With DFT-PBEsol, we obtain for ZnP2 (zinc diphosphide) in R3m, rhombohedral a DOS near EF (about ±0.2 eV) of 0.308 states/eV per atom and an average band velocity magnitude at EF of 9.856 10⁵ m/s.

With r2SCAN+D3(BJ), we obtain for C4H8N10S8 in P-1, triclinic a minimum optical phonon frequency ω_min at the Γ point (imaginary modes negative) of 39.92 1/cm.

Calculations on MgHg2Zn3Te6 in Pmm2, orthorhombic (under 4 GPa pressure) with PBEsol+D3 yield an electron effective mass m* of 0.08 mₑ.

With MACE-MPA-0 (machine-learned potential), we obtain for CsCaP in P4/nmm an elastic constant C44 of 9.03 GPa, a Hill-averaged Poisson ratio of 0.291, an isotropic aggregate VP of 3.745 km s⁻¹, a speed of sound (shear waves, polycrystal) of 2.034 km s⁻¹ and a θD^el of 208.6 K.

With DFT-r2SCAN, we obtain for Mn4Co5 in I4/mmm (+2.4% uniaxial strain along [100]) an atomic volume of 12.3 Å³/atom.

With MVS, we obtain for Sc3InGa2Al4N10 in C2, monoclinic a calculated band gap of 3.18 eV.

Calculations on NiN4H6O4 in C2/m, monoclinic (under 4 GPa pressure) with r2SCAN+rVV10 yield a strong-absorption onset (α = 10 μm⁻¹) of 2.647 eV, a reflectance R at λ = 589 nm of 15.65 %, a refractive index at 589 nm of 2.301, an Im(ñ) at 589 nm of 0.120, a refractive index at 193 nm of 0.794 and an Im(ñ) at 193 nm of 1.207.

Calculations on Cd4OTe3 in P3m1 with DFT-HSE06 yield a calculated band gap of 0.44 eV.